Task: estimate the HISS result for CuZn<sub>4</sub>Si in P4/mmm.
Answer: density of states within about 0.2 eV of the Fermi energy 0.221 states/eV per atom

Task: estimate the BEEF-vdW result for tetragonal Ni<sub>3</sub>Ta.
Answer: density of states within about 0.2 eV of the Fermi energy 0.388 states/eV per atom and average band velocity magnitude at E<sub>F</sub> 4.300 10⁵ m/s